Computed values

Q: What does PBE0-D3(BJ) give for the gas-phase reaction Si(NHMe)4 → SiH(NHMe)3 + HN=CH2 (remark: not checked against measurements)?
A: The reaction enthalpy at 298 K is 188.7 kJ/mol and the reaction entropy at 298 K and 1 bar is 181 J/(mol K).

Q: What does CCSD(T)//PBE0-D3(BJ) give for the gas-phase reaction CH3CHCCCH2 → CH2CCCH + CH3 (remark: not checked against measurements)?
A: The reaction enthalpy at 298 K is 348.2 kJ/mol.

Task: estimate the ωB97M-V//PBE0-D3(BJ) result for the gas-phase reaction cyclo[C(CH2)CHCHCHCH] → cyclo[C(CH)CHCHCHCH] + H.
Answer: reaction enthalpy at 298 K 469.9 kJ/mol

Q: What does ωB97M(2)//PBE0-D3(BJ) give for the gas-phase reaction Al(N(CH3)2)2Cp → AlH(N(CH3)2)Cp + CH3NCH2 (remark: not checked against measurements)?
A: The reaction enthalpy at 298 K is 145.3 kJ/mol.

Q: What does optB88-vdW//PBE0-D3(BJ) give for the gas-phase reaction Mo(C6H6)(CO)3 → Mo(CO)3 + C6H6 (remark: not checked against measurements)?
A: The reaction enthalpy at 298 K is 236.3 kJ/mol.

Task: estimate the CCSD(T)//PBE0-D3(BJ) result for the gas-phase reaction AlF3 + H2O → AlF2(OH) + HF (remark: not checked against measurements).
Answer: reaction enthalpy at 298 K 40.0 kJ/mol

Q: What does CCSD(T)//PBE0-D3(BJ) give for the gas-phase reaction Al(N(CH3)2)2(acac) → Al(N(CH3)2)(acac) + N(CH3)2 (acac: acetylacetonate) (remark: not checked against measurements)?
A: The reaction enthalpy at 298 K is 360.5 kJ/mol.

Task: estimate the r²SCAN-D4//ωB97X-D3(BJ) result for the gas-phase ligand exchange Pt(MeCp)(CH3)3 + AlI3 → Pt(MeCp)(CH3)2I + Al(CH3)I2 (remark: not checked against measurements).
Answer: reaction enthalpy at 298 K 14.7 kJ/mol

Task: estimate the ωB97M-V//ωB97X-D3(BJ) result for the gas-phase ligand exchange Nb((CH3)3CN)(N(CH3)2)3 + AlCl3 → Nb((CH3)3CN)(N(CH3)2)2Cl + Al(N(CH3)2)Cl2 (remark: not checked against measurements).
Answer: reaction enthalpy at 298 K -47.9 kJ/mol, Gibbs energy of reaction at 100 °C and 1 bar -53.2 kJ/mol, Gibbs energy of reaction at 200 °C and 1 bar -54.5 kJ/mol, Gibbs energy of reaction at 300 °C and 1 bar -55.8 kJ/mol and Gibbs energy of reaction at 400 °C and 1 bar -57.0 kJ/mol

Task: estimate the ωB97M-V//PBE0-D3(BJ) result for the gas-phase reaction CH3N(CH3)CH2CH2NCH2 → CH3N(CH2)CH3 + CH2NCH2 (remark: not checked against measurements).
Answer: reaction enthalpy at 298 K 280.8 kJ/mol

Q: What does r²SCAN-D4//ωB97X-D3(BJ) give for the gas-phase reaction HfI4 + Si(OCH3)(OSiH3)3 → Hf(CH3O)I3 + SiI(OSiH3)3 (second reactant: a molecular model of a methoxy group; surface modeled: silica) (remark: not checked against measurements)?
A: The reaction enthalpy at 298 K is 15.3 kJ/mol.

Q: What does ωB97M-V//ωB97X-D3(BJ) give for the gas-phase silylation SiCl(CH3)3 + Si2H6 → CH3Si(CH3)2SiH3 + SiH3Cl (remark: not checked against measurements)?
A: The reaction enthalpy at 298 K is 32.0 kJ/mol, the Gibbs energy of reaction at 100 °C and 1 bar is 30.0 kJ/mol, the Gibbs energy of reaction at 200 °C and 1 bar is 29.9 kJ/mol, the Gibbs energy of reaction at 300 °C and 1 bar is 29.8 kJ/mol and the Gibbs energy of reaction at 400 °C and 1 bar is 29.9 kJ/mol.

Q: What does PW6B95-D3(BJ)//ωB97X-D3(BJ) give for the homogeneous gas-phase protolytic reaction between NiCl₂ and CH₃OH producing Ni(CH₃O)Cl and HCl (remark: the same calculation in ωB97M-V missed its lab check on transition metals' reaction enthalpies)?
A: The reaction enthalpy at 298 K is 52.3 kJ/mol.

Task: estimate the rev-vdW-DF2//PBE0-D3(BJ) result for the gas-phase reaction Al(Me-amd)(C2H5)2 → AlH(Me-amd)(C2H5) + C2H4 (Me-amd: N,N'-dimethylacetamidinate) (remark: the same calculation in ωB97M-V missed its lab check).
Answer: reaction enthalpy at 298 K 112.5 kJ/mol

Task: estimate the ωB97M-V//PBE0-D3(BJ) result for the gas-phase reaction Al(N(CH3)2)Br2 → AlBr2 + N(CH3)2 (remark: not checked against measurements).
Answer: reaction enthalpy at 298 K 387.0 kJ/mol

Q: What does r²SCAN-D4//ωB97X-D3(BJ) give for the gas-phase abstraction Pt(acac)2 + OH → Pt(CH3C(O)CHC(CH2)O)(acac) + H2O (acac: acetylacetonate) (remark: the same calculation in ωB97M-V missed its lab check on transition metals' reaction enthalpies)?
A: The reaction enthalpy at 298 K is -109.7 kJ/mol.

Task: estimate the r²SCAN-D4//ωB97X-D3(BJ) result for the gas-phase reaction Si(OCH3)3(CH2CH2CH3) + SiH(OSiH3)3 → Si(OCH3)2(CH2CH2CH3)(Si(OSiH3)3) + CH3OH (second reactant: a molecular model of a hydride; surface modeled: silica) (remark: not checked against measurements).
Answer: reaction enthalpy at 298 K 131.8 kJ/mol

Q: What does CCSD(T)//PBE0-D3(BJ) give for the gas-phase reaction Al(CH3CH(CH3)O)Cl2 → Al(CH3CH(CH2)O)Cl + HCl (remark: not checked against measurements)?
A: The reaction enthalpy at 298 K is 246.4 kJ/mol.

Task: estimate the ωB97M-V//PBE0-D3(BJ) result for the gas-phase reaction Al(CH3CH(CH2)CH3)2(CH2CHCH2) → Al(CH3CH(CH2)CH3)(CH2CHCH2)(CH3) + CH3CHCH2 (remark: not checked against measurements).
Answer: reaction enthalpy at 298 K 77.2 kJ/mol

Task: estimate the ωB97M-V//PBE0-D3(BJ) result for the gas-phase reaction Mg(iPr-amd)2 + HF → MgF(iPr-amd) + HiPr-amd (iPr-amd: N,N'-diisopropylacetamidinato) (remark: not checked against measurements).
Answer: reaction enthalpy at 298 K -9.7 kJ/mol, Gibbs energy of reaction at 298 K and 1 bar -29 kJ/mol, Gibbs energy of reaction at 500 K and 1 bar -43 kJ/mol and Gibbs energy of reaction at 700 K and 1 bar -58 kJ/mol

Task: estimate the ωB97M-V//PBE0-D3(BJ) in PySCF result for the gas-phase reaction Li(NEtMe) → LiH + MeN=CHMe (remark: not checked against measurements).
Answer: reaction enthalpy at 298 K 129.3 kJ/mol

Task: estimate the PBE0-D3(BJ) result for the gas-phase reaction SnCl2 + NH3 → SnCl(NH2) + HCl (remark: not checked against measurements).
Answer: reaction enthalpy at 298 K 81.9 kJ/mol and reaction entropy at 298 K and 1 bar -1 J/(mol K)

Q: What does ωB97M-V//PBE0-D3(BJ) give for the gas-phase reaction MoO2(acac)2 + H2 → MoO2H(acac) + Hacac (acac: acetylacetonato) (remark: not checked against measurements)?
A: The reaction enthalpy at 298 K is 107.3 kJ/mol, the Gibbs energy of reaction at 298 K and 1 bar is 78 kJ/mol, the Gibbs energy of reaction at 500 K and 1 bar is 58 kJ/mol and the Gibbs energy of reaction at 700 K and 1 bar is 39 kJ/mol.

Task: estimate the CCSD(T)//PBE0-D3(BJ) result for the gas-phase reaction Sn(OMe)4 + H2S → Sn(OMe)3(SH) + MeOH (remark: not checked against measurements).
Answer: reaction enthalpy at 298 K -37.3 kJ/mol

Q: What does r²SCAN-D4//ωB97X-D3(BJ) give for the vapor-phase ligand metathesis of RuOF₄ with Si₂H₆ giving RuH(O)F₃ and SiH₃SiH₂F (remark: not checked against measurements; a species has a lower, rearranged form)?
A: The reaction enthalpy at 298 K is -127.4 kJ/mol.

Task: estimate the r²SCAN-D4//ωB97X-D3(BJ) result for the homogeneous gas reaction in which MoBr₄ oxidatively adds Si₂H₆ to afford Mo(SiH₃)₂Br₄ (remark: the same calculation in ωB97M-V missed its lab check on transition metals' reaction enthalpies).
Answer: reaction enthalpy at 298 K 113.7 kJ/mol

Q: What does ωB97M(2)//PBE0-D3(BJ) give for the gas-phase reaction Ti(OEt)4 + NH3 → Ti(NH2)(OEt)3 + EtOH (remark: not checked against measurements)?
A: The reaction enthalpy at 298 K is 71.3 kJ/mol.

Task: estimate the ωB97M-V//PBE0-D3(BJ) result for the gas-phase reaction VOCl3 + H2O → VOCl2(OH) + HCl (remark: not checked against measurements).
Answer: reaction enthalpy at 298 K 0.5 kJ/mol, Gibbs energy of reaction at 298 K and 1 bar 0.0 kJ/mol, Gibbs energy of reaction at 500 K and 1 bar -1 kJ/mol and Gibbs energy of reaction at 700 K and 1 bar -2 kJ/mol

Q: What does r²SCAN-D4//PBE0-D3(BJ) give for the gas-phase reaction W(OiPr)6 + H2O → W(OH)(OiPr)5 + iPrOH (remark: not checked against measurements)?
A: The reaction enthalpy at 298 K is 20.5 kJ/mol.

Task: estimate the CCSD(T)//ωB97X-D3(BJ) result for the homogeneous gas reaction in which CuCl oxidatively adds H₂ to afford CuH₂Cl (remark: the same calculation in ωB97M-V missed its lab check on transition metals' reaction enthalpies; a large T1 diagnostic; a species has a lower, rearranged form; a species is a high-lying triplet, not what would really form).
Answer: reaction enthalpy at 298 K 267.7 kJ/mol

Task: estimate the CCSD(T)//PBE0-D3(BJ) result for the gas-phase reaction SnF4 + H2S → SnF3(SH) + HF (remark: not checked against measurements).
Answer: reaction enthalpy at 298 K -30.4 kJ/mol

Task: estimate the r²SCAN+rVV10//PBE0-D3(BJ) result for the gas-phase reaction Ru(EtCp)(dmpd) → Ru(EtCp) + dmpd (dmpd: 2,4-dimethylpentadienyl) (remark: not checked against measurements).
Answer: reaction enthalpy at 298 K 509.8 kJ/mol